DFT results

formula, symmetry, method, result
La5Sb2AsN, P4/mmm, r²SCAN+rVV10, 2p orbital population per N atom (occupied states) 3.8; normalized first moment of the occupied N 2p projected density of states about E_F -3.10 eV
rhombohedral OsCd3Na3O8, R-3m, r2SCAN, 4d orbital population per Cd atom (occupied states) 9.9; normalized first moment of the occupied Cd 4d projected density of states about E_F -7.67 eV; 5d orbital population per Os atom (occupied states) 4.9; normalized first moment of the occupied Os 5d projected density of states about E_F -5.98 eV; 2p orbital population per O atom (occupied states) 5.1; normalized first moment of the occupied O 2p projected density of states about E_F -3.35 eV
hexagonal GaAuNb4C2, P-6m2, r2SCAN, 4d orbital population per Nb atom (occupied states) 4.1; normalized first moment of the occupied Nb 4d projected density of states about E_F -3.21 eV; 5d orbital population per Au atom (occupied states) 9.5; normalized first moment of the occupied Au 5d projected density of states about E_F -4.79 eV; 4s orbital population per Ga atom (occupied states) 1.1; normalized first moment of the occupied Ga 4s projected density of states about E_F -6.46 eV
trigonal ScY3C2Se2, P3m1, r2SCAN, 4d orbital population per Y atom (occupied states) 1.9; 3d orbital population per Sc atom (occupied states) 1.6; barycentre of the filled part of the Sc 3d band referenced to the valence band edge E_v -2.28 eV; 2p orbital population per C atom (occupied states) 3.5; barycentre of the filled part of the C 2p band referenced to the valence band edge E_v -1.33 eV; 4p orbital population per Se atom (occupied states) 4.7
orthorhombic Ni6MoSb, Pmm2, r2SCAN, 4d orbital population per Mo atom (occupied states) 5.4; normalized first moment of the occupied Mo 4d projected density of states about E_F -3.17 eV; 3d orbital population per Ni atom (occupied states) 8.9; normalized first moment of the occupied Ni 3d projected density of states about E_F -2.13 eV; 5s orbital population per Sb atom (occupied states) 1.5; normalized first moment of the occupied Sb 5s projected density of states about E_F -11.33 eV
hexagonal Sn3CuRu2Mg3, P-62m, r2SCAN, 5p orbital population per Sn atom (occupied states) 3.2; normalized first moment of the occupied Sn 5p projected density of states about E_F -3.44 eV
tetragonal Al7CuLaCa, P4mm, r2SCAN, 3p orbital population per Al atom (occupied states) 2.3; normalized first moment of the occupied Al 3p projected density of states about E_F -3.22 eV
orthorhombic GaBa2AsTe5, Cmc21, r²SCAN+rVV10, 5p orbital population per Te atom (occupied states) 4.7; barycentre of the filled part of the Te 5p band referenced to the valence band edge E_v -1.72 eV